Calculated properties

| formula | symmetry | functional | result |
|---|---|---|---|
| MnTa₅ | #12 | r2SCAN | Ta 5d orbital occupancy per atom 4.0; EF-referenced center of mass of the occupied Ta 5d partial DOS -1.98 eV; Mn 3d orbital occupancy per atom 5.9; EF-referenced center of mass of the occupied Mn 3d partial DOS -1.54 eV |
| Ca2MnP2 | Ibam | r2SCAN | Mn 3d orbital occupancy per atom 5.6; Mn 3d-band center vs. VBM (occupied states) -2.61 eV; P 3p orbital occupancy per atom 4.7; P 3p-band center vs. VBM (occupied states) -2.08 eV |
| SnAu₉Ca₂ | #166 | r2SCAN | Au 5d orbital occupancy per atom 9.8; EF-referenced center of mass of the occupied Au 5d partial DOS -4.58 eV; Sn 5s orbital occupancy per atom 1.9; EF-referenced center of mass of the occupied Sn 5s partial DOS -6.47 eV; Sn 5p orbital occupancy per atom 2.7; EF-referenced center of mass of the occupied Sn 5p partial DOS -2.53 eV |
| C5H7AgO2 | P21/c | r²SCAN+rVV10 | Ag 4d orbital occupancy per atom 9.8; Ag 4d-band center vs. VBM (occupied states) -2.17 eV; H 1s orbital occupancy per atom 0.6; H 1s-band center vs. VBM (occupied states) -5.41 eV; C 2p orbital occupancy per atom 2.7; C 2p-band center vs. VBM (occupied states) -5.37 eV |
| Zn₂Ag₇Ba₂ | #12 | r2SCAN | Ba 5p orbital occupancy per atom 6.0; EF-referenced center of mass of the occupied Ba 5p partial DOS -14.22 eV; Ag 4d orbital occupancy per atom 9.9; EF-referenced center of mass of the occupied Ag 4d partial DOS -4.96 eV; Zn 3d orbital occupancy per atom 10; EF-referenced center of mass of the occupied Zn 3d partial DOS -7.59 eV |
| Ag2Nb4O7(SeO3)4 | P-1 | r2SCAN | Ag 4d orbital occupancy per atom 9.9; Ag 4d-band center vs. VBM (occupied states) -1.19 eV; Nb 4d orbital occupancy per atom 2.5; Nb 4d-band center vs. VBM (occupied states) -4.56 eV; Se 4p orbital occupancy per atom 2.1; Se 4p-band center vs. VBM (occupied states) -5.73 eV |
| SnNaRbO₃ | #15 | r2SCAN | Rb 4p orbital occupancy per atom 6.0; Rb 4p-band center vs. VBM (occupied states) -9.27 eV; Sn 5s orbital occupancy per atom 0.7; Sn 5s-band center vs. VBM (occupied states) -5.68 eV; Sn 5p orbital occupancy per atom 1.0; Sn 5p-band center vs. VBM (occupied states) -2.99 eV |
| La₈As₃Te₄S | #166 | r²SCAN+rVV10 | La 5d orbital occupancy per atom 2.1; La 4f orbital occupancy per atom 0.2; EF-referenced center of mass of the occupied La 4f partial DOS -2.25 eV; As 4s orbital occupancy per atom 1.4; EF-referenced center of mass of the occupied As 4s partial DOS -10.62 eV; As 4p orbital occupancy per atom 3.7 |
| Na₆(PO₄)₂·H₂O | #15 | r2SCAN | H 1s orbital occupancy per atom 0.4; H 1s-band center vs. VBM (occupied states) -7.09 eV; P 3p orbital occupancy per atom 1.1; P 3p-band center vs. VBM (occupied states) -4.35 eV; O 2p orbital occupancy per atom 5.1; O 2p-band center vs. VBM (occupied states) -2.20 eV |
| Al₂EuAs₂O₇ | #155 | r2SCAN | Eu 5d orbital occupancy per atom 0.7; Eu 5d-band center vs. VBM (occupied states) -6.70 eV; Eu 4f orbital occupancy per atom 7.0; Eu 4f-band center vs. VBM (occupied states) -0.04 eV; Al 3p orbital occupancy per atom 0.7; Al 3p-band center vs. VBM (occupied states) -7.32 eV |
| InScAg₂S₄ | #82 | r2SCAN | Ag 4d orbital occupancy per atom 9.8; Ag 4d-band center vs. VBM (occupied states) -2.60 eV; Sc 3d orbital occupancy per atom 1.6; In 5s orbital occupancy per atom 0.9; In 5s-band center vs. VBM (occupied states) -6.62 eV; In 5p orbital occupancy per atom 1.5 |
| IrRhMnW | #47 | r2SCAN | Ir 5d orbital occupancy per atom 7.9; EF-referenced center of mass of the occupied Ir 5d partial DOS -3.64 eV |
| AlRh₅Ca₂Si₂ | #127 | r2SCAN | Rh 4d orbital occupancy per atom 8.6; EF-referenced center of mass of the occupied Rh 4d partial DOS -2.80 eV; Al 3p orbital occupancy per atom 2.2; EF-referenced center of mass of the occupied Al 3p partial DOS -3.15 eV; Si 3p orbital occupancy per atom 2.8; EF-referenced center of mass of the occupied Si 3p partial DOS -4.35 eV |
| K5AuSb2 | R-3m | r²SCAN+rVV10 | K 3p orbital occupancy per atom 6.0; K 3p-band center vs. VBM (occupied states) -14.95 eV; Au 5d orbital occupancy per atom 9.8; Au 5d-band center vs. VBM (occupied states) -3.79 eV; Sb 5s orbital occupancy per atom 1.7; Sb 5s-band center vs. VBM (occupied states) -8.18 eV |
| Sn₂PbLi₈ | #166 | r2SCAN | Sn 5p orbital occupancy per atom 3.7; EF-referenced center of mass of the occupied Sn 5p partial DOS -1.98 eV |
| SnCu₂P | #59 | r2SCAN | P 3p orbital occupancy per atom 3.9; EF-referenced center of mass of the occupied P 3p partial DOS -3.92 eV |
| C₁₂H₈AgAsF₆N₄S | #2 | r²SCAN+rVV10 | S 3p orbital occupancy per atom 3.6; S 3p-band center vs. VBM (occupied states) -4.76 eV; F 2p orbital occupancy per atom 5.4; F 2p-band center vs. VBM (occupied states) -5.53 eV |
| In₂Cu₄Sr | #140 | r2SCAN | Cu 3d orbital occupancy per atom 9.8; EF-referenced center of mass of the occupied Cu 3d partial DOS -3.06 eV; In 5s orbital occupancy per atom 1.4; EF-referenced center of mass of the occupied In 5s partial DOS -5.85 eV; In 5p orbital occupancy per atom 2.9; EF-referenced center of mass of the occupied In 5p partial DOS -2.57 eV |
| Cu₃Mn₄Y₂C₃ | #15 | r2SCAN | C 2p orbital occupancy per atom 3.4; EF-referenced center of mass of the occupied C 2p partial DOS -4.18 eV |
| Ni₇Te₆O₁₈Cl₂ | #148 | r²SCAN+U | Ni 3d orbital occupancy per atom 8.2; Ni 3d-band center vs. VBM (occupied states) -2.75 eV; Te 5s orbital occupancy per atom 1.3; Te 5s-band center vs. VBM (occupied states) -8.35 eV; Te 5p orbital occupancy per atom 1.9; Te 5p-band center vs. VBM (occupied states) -4.26 eV |
| Au₂K₈OSe | #65 | r2SCAN | K 3p orbital occupancy per atom 5.9; EF-referenced center of mass of the occupied K 3p partial DOS -15.39 eV; Au 5d orbital occupancy per atom 9.9; EF-referenced center of mass of the occupied Au 5d partial DOS -3.92 eV; O 2p orbital occupancy per atom 5.4; EF-referenced center of mass of the occupied O 2p partial DOS -1.70 eV |
| Mn₂Rb₃Br₅Cl₂ | #139 | r²SCAN+U+rVV10 | Cl 3p orbital occupancy per atom 5.7; Cl 3p-band center vs. VBM (occupied states) -1.69 eV |
| V₂Zn₃O₈ | #15 | r2SCAN | Zn 3d orbital occupancy per atom 9.9; Zn 3d-band center vs. VBM (occupied states) -4.20 eV; V 3d orbital occupancy per atom 2.9; V 3d-band center vs. VBM (occupied states) -3.18 eV; O 2p orbital occupancy per atom 5.0; O 2p-band center vs. VBM (occupied states) -2.43 eV |
| VS₂ | #42 | r²SCAN+rVV10 | V 3d orbital occupancy per atom 3.8; V 3d-band center vs. VBM (occupied states) -2.71 eV; S 3p orbital occupancy per atom 4.4; S 3p-band center vs. VBM (occupied states) -3.31 eV |